According to DFT (r2SCAN), rhombohedral RbLuS₂ (space group R3̄m) has a hole conductivity effective mass (directional harmonic mean) of 0.541 m₀. According to DFT (PBEsol), SnSiS4 (space group I-4) (on the lattice of SnGeS4) (remark: doubtful) has a hole conductivity effective mass (directional harmonic mean) of 0.839 m₀. According to DFT (PBE), cubic CsO₄Cl (remark: doubtful) has a hole conductivity effective mass (directional harmonic mean) of 4.233 m₀. According to DFT (PBEsol), trigonal LaScO₃ (space group P3m1) has a hole conductivity effective mass (directional harmonic mean) of 1.968 m₀. At the DFT (r2SCAN) level, cubic Y₂O₃ (remark: doubtful) shows a hole conductivity effective mass (directional harmonic mean) of 4.425 m₀. At the PW91 level, cubic Na₃CuI₄ (space group P4̄3m) (remark: doubtful) shows a hole conductivity effective mass (directional harmonic mean) of 2.507 m₀. According to DFT-LDA, CdZnSiO4 (space group Imma) (remark: doubtful) has a hole conductivity effective mass (directional harmonic mean) of 1.201 m₀. According to PBE+D3(BJ), trigonal S (space group P3₂21) (pressurized to 4.5 GPa) has a hole conductivity effective mass (directional harmonic mean) of 0.435 m₀. At the DFT (PBEsol) level, rhombohedral Li₂ZrWO₆ (space group R3) shows a hole conductivity effective mass (directional harmonic mean) of 2.314 m₀. According to LAK, monoclinic Ge₄ScBi₃Te₁₀ (space group Pm) has a hole conductivity effective mass (directional harmonic mean) of 0.168 m₀. At the PW91 level, monoclinic ordered Si₀.₅Ge₀.₅ (space group Pm) (ε_[010] = +0.8%, uniaxial) (remark: doubtful: the gap is so narrow that the bands may be inverted) shows a hole conductivity effective mass (directional harmonic mean) of 0.140 m₀. At the r²SCAN+rVV10 level, orthorhombic Pb₂ZrTiO₆ (space group Pmm2) (biaxially strained by +2.4% in the (010) plane, cell otherwise fixed) (remark: doubtful) shows a hole conductivity effective mass (directional harmonic mean) of 0.631 m₀. According to DFT (PBE), monoclinic YScTa₂O₈ (space group C2) has a hole conductivity effective mass (directional harmonic mean) of 2.056 m₀. According to PBE+D3(BJ), orthorhombic AlB₅As₆ (space group Amm2) has a hole conductivity effective mass (directional harmonic mean) of 0.472 m₀. According to GLLB-SC, trigonal KAlSiO₄ (space group P31c) (biaxially strained by -3% in the (0001) plane, cell otherwise fixed) has a hole conductivity effective mass (directional harmonic mean) of 2.180 m₀. At the PBEsol+D3 level, trigonal BeZn₃S₄ (space group P3m1) (biaxially strained by +2% in the (112̄0) plane, cell otherwise fixed) shows a hole conductivity effective mass (directional harmonic mean) of 0.489 m₀. According to PBE+U, rhombohedral V₂MnCoBi₂ (space group R3m) has a hole conductivity effective mass (directional harmonic mean) of 1.023 m₀. At the DFT (r2SCAN) level, orthorhombic NaScSe₂O₆ (space group Pnma) shows a hole conductivity effective mass (directional harmonic mean) of 1.872 m₀. According to WC, rhombohedral ZrSn₃S₈ (space group R3̄m) (ε_[0001] = -0.8%, uniaxial) has a hole conductivity effective mass (directional harmonic mean) of 0.981 m₀. According to DFT (PBEsol), orthorhombic Ge₂SbS₂I₃ (space group Cmcm) (pressurized to 0.5 GPa) (remark: doubtful) has a hole conductivity effective mass (directional harmonic mean) of 1.479 m₀. According to DFT (r2SCAN), wurtzite BeS (space group P63mc) has a hole conductivity effective mass (directional harmonic mean) of 0.585 m₀. According to DFT (PBE), tetragonal BaCaSn₂O₆ (space group P4mm) (remark: doubtful) has a hole conductivity effective mass (directional harmonic mean) of 1.579 m₀. At the DFT (r2SCAN) level, tetragonal SrMgS₂ (space group P4/mmm) shows a hole conductivity effective mass (directional harmonic mean) of 0.491 m₀. At the GFN1-xTB (tight binding) level, monoclinic ordered Hf₀.₂₅Ti₀.₇₅O₂ (space group Cm) (remark: doubtful) shows a hole conductivity effective mass (directional harmonic mean) of 3.281 m₀. At the DFT (r2SCAN) level, ScCu3Se3 (space group R-3) (at 10 GPa) shows a hole conductivity effective mass (directional harmonic mean) of 0.322 m₀. At the DFT (PBE) level, tetragonal Pb₂TiSnO₆ (space group P4/mmm) (pressurized to 2.5 GPa) (remark: doubtful) shows a hole conductivity effective mass (directional harmonic mean) of 0.498 m₀. According to DFT (PBEsol), rhombohedral In₂GaAlN₄ (space group R3m) has a hole conductivity effective mass (directional harmonic mean) of 0.186 m₀. At the PBEsol+U level, Hf3ZrO8 (space group P-43m) (remark: doubtful) shows a hole conductivity effective mass (directional harmonic mean) of 1.933 m₀. According to GLLB-SC, monoclinic MgZnSiO₄ (space group C2/m) (ε_[010] = -3%, uniaxial) (remark: doubtful) has a hole conductivity effective mass (directional harmonic mean) of 1.697 m₀. According to DFT (PBE), Mg3Zn5O8 (space group Imm2) (+0.75% biaxial strain in the (010) plane) has a hole conductivity effective mass (directional harmonic mean) of 0.883 m₀, a strain energy per atom of 0.823 meV per atom and a mean in-plane stress σ∥ (positive = tensile) of 1.487 GPa. At the DFT (PBE) level, SrCaSn2O6 (space group P4/mmm) (remark: doubtful) shows a hole conductivity effective mass (directional harmonic mean) of 1.082 m₀. At the DFT (PBEsol) level, 3C-SiC (space group F4̄3m) shows a hole conductivity effective mass (directional harmonic mean) of 0.492 m₀, a Hill shear modulus of 187.1 GPa, a modulus of elasticity (Hill average) of 438.1 GPa, an elastic stiffness coefficient c11 of 390.0 GPa and an elastic stiffness coefficient c12 of 137.5 GPa. Experimentally, SiC (F-43m) has a hole mass of 0.45 m_e (3C), a shear modulus of 168 GPa (β, ZnS type), a Young's modulus of 460 GPa (β, single crystal, nanoindentation), a C11 of 390 GPa (cubic) and a C12 of 142 GPa (cubic).